Q: What does r2SCAN+rVV10 give for the (20$\bar{1}$) facet of bismuth indium telluride (BiIn$_3$Te$_3$) (No. 8)?
A: The surface energy is 0.40 J/m2.

Task: estimate the r2SCAN meta-GGA result for the CdIn$_2$GeAs$_4$(001) surface (No. 82).
Answer: surface energy 0.75 J/m2

Q: What does r2SCAN meta-GGA give for the K$_3$As$_2$Te$_4$(111) surface (No. 14)?
A: The surface energy is 0.21 J/m2.

Q: What does r2SCAN meta-GGA give for the (01-11) surface of Y2Mn2Co15 (R-3m)?
A: The surface energy is 2.20 J/m2.

Task: estimate the r2SCAN+rVV10 result for the (10-2) surface of BiTeSe4 (P2/m) (remark: perhaps lowered by a distortion).
Answer: surface energy 0.25 J/m2

Q: What does r2SCAN+rVV10 give for the (11$\bar{2}$1) facet of Zr$_6$FeAl$_2$ intermetallic (No. 189)?
A: The surface energy is 1.95 J/m2.

Task: estimate the r2SCAN meta-GGA result for the (0001) facet of calcium zinc silicide (CaZnSi) (No. 194).
Answer: surface energy 1.04 J/m2

Task: estimate the r2SCAN meta-GGA result for the Rh$_{10}$GeAs$_4$(11$\bar{2}$0) surface (No. 166).
Answer: surface energy 1.67 J/m2

Task: estimate the r2SCAN meta-GGA result for the (110) surface of TaNbTc2 (Fm-3m).
Answer: surface energy 3.08 J/m2

Task: estimate the r2SCAN meta-GGA result for the (31-1) surface of Rh2Pt5 (C2/m).
Answer: surface energy 1.80 J/m2

Task: estimate the DFT (PBEsol) result for the Ga$_2$AsSe(210) surface (No. 123).
Answer: surface energy 0.45 J/m2

Task: estimate the r2SCAN meta-GGA result for the Cu$_8$Ga$_7$SbO$_{16}$(100) surface (No. 1).
Answer: surface energy 0.74 J/m2

Q: What does r2SCAN+rVV10 give for the (10$\bar{1}$0) facet of zinc aluminum sulfide (Zn$_3$Al$_2$S$_6$) (No. 146)?
A: The surface energy is 0.78 J/m2.

Q: What does r2SCAN+rVV10 give for the (01-12) surface of Sr2(CN2)F2 (P-3m1)?
A: The surface energy is 0.65 J/m2.

Q: What does r2SCAN+rVV10 give for the Ba$_2$CuO$_2$I(10$\bar{2}$) surface (No. 11) (remark: may be polar)?
A: The surface energy is 0.59 J/m2.

Q: What does r2SCAN+rVV10 give for the (102) facet of Tl$_3$PbBi intermetallic (No. 12)?
A: The surface energy is 0.44 J/m2.

Q: What does r2SCAN meta-GGA give for the (331) surface of Co2HfGa (Fm-3m)?
A: The surface energy is 2.40 J/m2.

Task: estimate the r2SCAN+rVV10 result for the (12$\bar{3}$0) facet of indium molybdenum telluride (InMo$_3$Te$_3$) (No. 176).
Answer: surface energy 0.29 J/m2

Task: estimate the r2SCAN meta-GGA result for the (101) facet of scandium iron silicide (ScFeSi) (No. 62).
Answer: surface energy 1.71 J/m2

Q: What does r2SCAN+rVV10 give for the Ga$_2$GeSe(113) surface (No. 115)?
A: The surface energy is 0.81 J/m2.

Task: estimate the r2SCAN+rVV10 result for the (10$\bar{1}$4) facet of potassium praseodymium selenide (KPrSe$_2$) (No. 166).
Answer: surface energy 0.48 J/m2

Q: What does r2SCAN meta-GGA give for the (111) facet of Zr$_4$CuAl intermetallic (No. 97)?
A: The surface energy is 1.90 J/m2.

Task: estimate the r2SCAN meta-GGA result for the (21$\bar{3}$1) facet of zirconium titanium oxide (ZrTi$_2$O$_6$) (No. 162).
Answer: surface energy 1.10 J/m2

Task: estimate the r2SCAN meta-GGA result for the Ti$_6$ON$_2$(103) surface (No. 58).
Answer: surface energy 2.49 J/m2